Simulation summary

Task: estimate the r²SCAN result for a freestanding sheet of W2SSe3 (+3% in-plane uniaxial strain perpendicular to the shortest lattice vector, other dimensions fixed).
Answer: conduction-band effective mass 0.30 mₑ

Task: estimate the vdW-DF-cx result for In2Ga3Sb5 [I-4m2] (+2.4% biaxial strain in the (001) plane).
Answer: V/N 32.7 Å³/atom